Simulation summary

- LaPt2Al2 in No. 139: MS-PBEl enthalpy of formation -1.17 eV atom⁻¹
- Y3PdMg2 in No. 123: DFT-r2SCAN volume per atom 25.4 Å³ per atom
- PbLa2TiO6 in R-3: SevenNet-0 (machine-learned potential) enthalpy of formation -2.85 eV atom⁻¹
- Cs2K2OI2 in I4/mmm: MACE-MPA-0 (machine-learned potential) bulk elastic modulus 11 GPa